Simulation summary

MoTa in Fd-3m / PBEsol+SOC / average volume per atom 16.3 Å^3/atom
Al5Ir in Pmmm, +0.8% (010) biaxial strain / HSE06 / average volume per atom 15.2 Å^3/atom
Ge2Sn4Se5Te in P3m1 / PBEsol / average volume per atom 25.5 Å^3/atom
AlGa2Ir3 in P4/mmm, -0.75% (001) biaxial strain / r2SCAN / average volume per atom 13.7 Å^3/atom
Ru4MoSc3 in P4/mmm / r2SCAN / average volume per atom 15.9 Å^3/atom
CdTi4 in Fmmm / r2SCAN+SOC / average volume per atom 17.8 Å^3/atom
AlBr2I in P-1, under 6 GPa pressure / r2SCAN+D3(BJ) / average volume per atom 26.4 Å^3/atom
LaRb3Cl6 in C2/m / SevenNet-0 (machine-learned potential) / average volume per atom 38.3 Å^3/atom